(111)-oriented BaTiO3/BaZrO3 perovskite superlattice, 2 and 2 cation planes in turn, stress-free, space group R-3m, pseudocubic axes a ≤ b ≤ c, single domain at 0 K and fixed strain
functional: DFT (LDA)
remark: the same calculation in r2SCAN+rVV10 missed its lab check; functionals disagree on whether it's polar
mean static permittivity: 389
static permittivity normal to the layers: 125
static permittivity along a: 389
static permittivity along b: 389
static permittivity along c: 389

β-gallium oxide in #12, (Ca_{Ga}–Hf_{Ga}) defect complex, charge +1, spin 1/2, on the Ga site with 6 O at a mean 2.00 Å and the Ga site with 6 O at a mean 2.00 Å, about C1 symmetry, nucleus: O with 2 Ga at 1.91 to 2.07 Å and 1 Ca at 2.29 Å, with the most spin
functional: DD-PBE0 on HSE06 geometries
isotropic ¹⁷O hyperfine coupling a: -56.6 MHz
axial ¹⁷O hyperfine coupling b (A∥ = a + 2b): -127 MHz
quadrupole coupling eQVzz/h of ¹⁷O: -14.3 MHz
net spin on the atom (in its Voronoi cell): 0.857 electrons

6-atom Re cluster on the Co(0001) surface
functional: RPBE
remark: the same calculation in r2SCAN+rVV10 missed its lab check; reactions weren't searched for, so a lower one may exist
energy of a form that breaks surface bonds, relative to the lowest intact form: -0.05 eV

HfO2 (polar orthorhombic, No. 29) doped with Al and W on 12.5% and 6.25% of the cation sites respectively, stress-free, one quasi-random Hf26Al4W2O64 cell
functional: r2SCAN+rVV10
remark: not checked against measurements
mean optical permittivity: 4.70

amorphous form of In2O3, O atom (bonded to 4 In; 3.15 Å from the defect) at interstitial H (charge -1; as a hydroxyl; nearest metals In at 2.4 Å, In at 2.6 Å, In at 2.6 Å, In at 2.9 Å and In at 2.9 Å)
functional: DFT (r2SCAN)
remark: such values missed their lab check; a learned potential made the glass; it may ionize in a larger cell; metals trap two of the electrons, and in HSE06 such forms are almost never as stable as charge +1; includes a lasting rearrangement of the glass
quadrupole coupling C_Q of ¹⁷O: -2.43 MHz
field-gradient asymmetry η: 0.53

dititanium nitride in #136, Br_{i} migration
functional: r2SCAN+rVV10 on rescaled r2SCAN geometries
remark: not checked against measurements; the small cell strains the saddle, raising its energy
migration barrier for diffusion along [001] (without zero-point energy): 0.09 eV
migration barrier for diffusion along [001] (with zero-point energy from r2SCAN): 0.08 eV

O DB (two Hf backbonds) + H near the a-HfO2/ML-WS2 interface, 1.2 Å into the amorphous HfO2 from interface 2
functional: HSE06+D3(BJ)
remark: one site in one model
net spin moment (charge state 0): 0.00 μB

an O vacancy with added H near the interface of amorphous Al2O3 on amorphous InGaZn4O7, 0.4 Å into the amorphous Al2O3 from interface 2
functional: DFT (r2SCAN)
remark: one site in one model; the defect moves or rebonds away from this site; a lower state of another sort isn't counted; an unsure charge correction; a lower structure may be missing; the passivant doesn't stay bonded at the defect; includes a wider rearrangement of the stack; not checked against measurements
binding energy (positive if bound) relative to a free H atom (Fermi level at the VBM of amorphous InGaZn4O7): 3.89 eV
binding energy (positive if bound) relative to a free H atom (Fermi level at mid-gap of amorphous InGaZn4O7): 3.23 eV
binding energy (positive if bound) relative to a free H atom (Fermi level at the CBM of amorphous InGaZn4O7): 2.57 eV

aqueous conversion of [Sc(C2H5O7P2)(H2O)4] (pentagonal bipyramidal, singlet, ligand bound by 3 phosphoryl O, protonated at alcohol O and phosphoryl O) to [Sc(C2H5O7P2)(H2O)6] (square antiprismatic, singlet, ligand bound by 2 phosphoryl O, protonated at alcohol O and phosphoryl O), balanced by liquid water; ligand, in any protonation state: 1-hydroxyethane-1,1-diphosphonate
functional: ωB97M-V/SMD//B3LYP-D4 with 12 explicit outer waters and a learned potential's vibrations
remark: not checked against measurements; unsure by about 10 kJ/mol
standard Gibbs energy change at 25 °C: 15.0 kJ/mol

In_Si point defect close to the interface of amorphous SiO2 on amorphous InGaZnO4, 0.9 Å into the amorphous SiO2 from interface 2, at a site bonded to 4 O
functional: TASK
remark: one site in one model; one charge is only metastable; includes a wider rearrangement of the stack; the same calculation in HSE06 missed its lab check
transition level above valence band of amorphous InGaZnO4 (0/-1): -0.10 eV

tetragonal strontium titanate, Co_{Ti}, charge +1, spin 1, about C1 symmetry, nucleus: Sr with 12 O at 2.66 to 2.87 Å, 3.33 Å from the atom with the most spin, mean of 3 alike
functional: r2SCAN on HSE06 geometries
remark: a lower, rearranged state exists; some of the distortion may be the host's own
quadrupole coupling eQVzz/h of ⁸⁷Sr: 6.20 MHz
net spin on the atom (in its Voronoi cell): 0.002 electrons

diamond-cubic Ge in Fd-3m, Si on Ge's site next to interstitial H, at the measured lattice, charge 0, spin 1/2, about C3v symmetry, nucleus: Si with 1 H at 1.59 Å and 3 Ge at 2.37 to 2.38 Å, part of the defect, 3.32 Å from the atom with the most spin
functional: r2SCAN on HSE06 geometries
remark: this charge is never the stable one; probably depends on the cell's size; the isotropic part lacks core polarization
isotropic ²⁹Si hyperfine coupling a: -140 MHz
axial ²⁹Si hyperfine coupling b (A∥ = a + 2b): -20.9 MHz

additional tungsten atom in the amorphous Ga2O3 matrix, Fermi level at mid-gap
functional: DFT (r2SCAN)
remark: not checked against measurements; a learned potential made the glass; a higher charge may be more stable; charge or spin leaves the guest in some cells
most stable charge state: 5 e

reactant complex of the gas-phase ligand exchange Mo(CH2CHCH2)Cp(CO)2 + Al(C2H5)3 → Mo(C2H5)Cp(CO)2 + Al(CH2CHCH2)(C2H5)2, singlet
functional: PBE0-D3(BJ)//ωB97X-D3(BJ)
remark: not checked against measurements
enthalpy at 298 K relative to the separated reactants: -33.9 kJ/mol

amorphous oxide with a metal composition of In:Ga:Zn = 2:3:1, Ga atom (with a share of the trapped electrons; neighbours O at 1.85, 1.90 and 1.93 Å; nearest metal Ga at 2.44 Å; 1.69 Å from the defect) at an O vacancy (charge 0; the missing O was bonded to 1 In and 2 Ga; nearest metals Ga at 1.7 Å, Ga at 1.8 Å, In at 2.6 Å, In at 3.2 Å and Zn at 3.5 Å)
functional: LAK ΔSCF on r2SCAN geometries
remark: not checked against measurements; a learned potential made the glass
core-level Ga 2p binding-energy shift (relative to its element's mean in the defect-free film): -0.14 eV

reactant complex of the gas-phase ligand exchange Cu(acac)2 + AlI3 → Cu(acac)I + Al(acac)I2, doublet; acac: acetylacetonate
functional: ωB97X-D3(BJ)
Cu-O distance (bond that the reaction breaks): 1.98 Å
Cu-O Mayer bond order (bond that the reaction breaks): 0.84
Al-I distance (bond that the reaction breaks): 2.51 Å
Al-I Mayer bond order (bond that the reaction breaks): 0.98
Cu-I distance (bond that the reaction forms): 2.93 Å
Cu-I Mayer bond order (bond that the reaction forms): 0.25